First-principles data

Calculations on the reaction OH(surface) + 1/2 F2(g) → F(surface) + 1/2 O2(g) + 1/2 H2(g) on hydroxylated m-HfO$_{2}$ ($\bar{1}$11) surface, terminal OH density 2.3 nm⁻² and bridging OH density 2.3 nm⁻², following replacement of 4.6 OH nm⁻² by F (lateral cell area of 1.31 nm²) with RPBE//r²SCAN+rVV10 (remark: not checked against measurements) yield a mean energy change of the reaction on going from zero to this coverage of -0.80 eV.
Calculations on an O atom (bonded to 2 In and 1 Zn; 2.99 Å from the defect) at an O vacancy holding one H (charge -1; as H on metal; the missing O was bonded to 2 In and 1 Ga; nearest metals Ga at 1.8 Å, In at 2.2 Å, Zn at 2.7 Å, Ga at 3.0 Å and In at 3.2 Å) in amorphous InGaZnO4 of low density (4.75 g/cm³) with LAK on r²SCAN geometries (remark: such values missed their lab check; a learned potential made the glass; it may ionize in a larger cell; metals trap two of the electrons, and in HSE06 such forms are almost never as stable as charge +1) yield a NQCC C_Q for ¹⁷O of 5.09 MHz.
With r²SCAN, we obtain for an O atom (bonded to 1 In and 3 Zn; 3.29 Å from the defect) at an O vacancy holding one H (charge -1; as H on metal; the missing O was bonded to 1 In, 1 Ga and 2 Zn; nearest metals Zn at 2.1 Å, In at 2.3 Å, Zn at 2.3 Å, Ga at 2.5 Å and Ga at 3.4 Å) in amorphous In-Ga-Zn oxide (In:Ga:Zn = 1:1:2) (remark: such values missed their lab check; a learned potential made the glass; metals trap two of the electrons, and in HSE06 such forms are almost never as stable as charge +1; includes a lasting rearrangement of the glass; the sign means little, as η is near 1) a NQCC C_Q for ¹⁷O of -3.62 MHz and an EFG asymmetry parameter η of 0.92.
Calculations on As substituting for Si at the Σ5 (310)[001] symmetric tilt grain boundary in diamond-cubic Si (substituting for Si 1.0 Å from the boundary plane, charge +1, one solute atom per 0.94 nm²) with r²SCAN (remark: not checked against measurements; no finite-size charge correction) yield an energy of the segregated solute minus that of the solute on a substitutional site in bulk Si of -0.04 eV.
Calculations on C$_{2}$H$_{5}$(a) → CH$_{3}$(a) + CH$_{2}$(a) on the molybdenum (110) surface with harmonic transition-state theory on optB88-vdW//rev-vdW-DF2 (remark: the same calculation in rev-vdW-DF2 missed its lab check on barriers) yield a log10(k$_{f}$/s⁻¹) at 200 °C of 1.9, a log10(k$_{f}$/s⁻¹) at 300 °C of 4.1, a log10(k$_{f}$/s⁻¹) at 400 °C of 5.6 and a log10 of the reverse rate constant in s⁻¹ at 300 °C, per site at unit coverages of -1.2.
Calculations on Ni adatom layer on NiAl(110) terminated by both Al and Ni atoms (simulation cell of 0.94 nm² in the surface plane) with rev-vdW-DF2 (remark: the program warned about an electronic state) yield a work function Φ at 22.4 nm⁻² of 5.30 eV and a mean atoms-in-molecules (Bader) net charge per adsorbate at 22.4 per square nanometre of -0.27 e.
With B2GP-PLYP-D3(BJ)//ωB97X-D3(BJ), we obtain for the gas-phase dissociative ionization e⁻ + TaCl5(PMe3) → TaCl5⁺ + PMe3 + 2 e⁻ (remark: not checked against measurements) a thermochemical threshold at 0 K of 11.84 eV.
Calculations on subsurface boron occupying an interstitial position in Ta(110) (1.6 × 10¹⁴ B atoms/cm², most stable position in the 2.15–4.3 Å depth range) with RPBE on rescaled rev-vdW-DF2 geometries (remark: the same calculation in rev-vdW-DF2 missed its lab check on pure metals) yield a B absorption energy E$_{abs}$ referenced to gas-phase BH$_{3}$ − 3/2 H$_{2}$ (negative values are exothermic) of -0.82 eV and a ΔE relative to on-surface B of 0.16 eV.